{"formula": "hexagonal LaNiZn", "sg": "P-62m, no. 189", "xc": "PBE", "net magnetic moment μ [μ_B/atom]": 0.00}
{"formula": "TiMn2Ge2", "sg": "I4/mmm", "xc": "r2SCAN", "net magnetic moment μ [μ_B/atom]": 0.98}
{"formula": "tetragonal KNpO₄", "sg": "P4/nmm, no. 129", "xc": "r2SCAN", "net magnetic moment μ [μ_B/atom]": 0.00}
{"formula": "delafossite-type CuTaN₂", "xc": "r2SCAN+D4", "net magnetic moment μ [μ_B/atom]": 0.00}
{"formula": "hexagonal CsZnAs", "sg": "P6₃/mmc, no. 194", "xc": "PBE", "net magnetic moment μ [μ_B/atom]": 0.00}
{"formula": "C40 VSi2", "sg": "P6422", "xc": "PBE", "net magnetic moment μ [μ_B/atom]": 0.00}
{"formula": "cubic LiAsF₆", "sg": "Fm-3m, no. 225", "xc": "r2SCAN", "net magnetic moment μ [μ_B/atom]": 0.00}
{"formula": "Mg2PoTe", "sg": "P-6m2", "xc": "r2SCAN+rVV10", "net magnetic moment μ [μ_B/atom]": 0.00}
{"formula": "rhombohedral La₂Tm₄O₉", "sg": "R-3, no. 148", "xc": "r2SCAN", "remark": "4f moments left out", "net magnetic moment μ [μ_B/atom]": 0.00}
{"formula": "cubic Na₆PdI₈", "sg": "Fm-3m, no. 225", "xc": "r2SCAN", "net magnetic moment μ [μ_B/atom]": 0.00}
{"formula": "monoclinic RbCr₃O₈", "sg": "C2/m, no. 12", "xc": "r2SCAN+U", "net magnetic moment μ [μ_B/atom]": 0.00}
{"formula": "tetragonal GdTe₂O₅Cl", "sg": "P4/mmm, no. 123", "xc": "r2SCAN+rVV10", "net magnetic moment μ [μ_B/atom]": 0.00}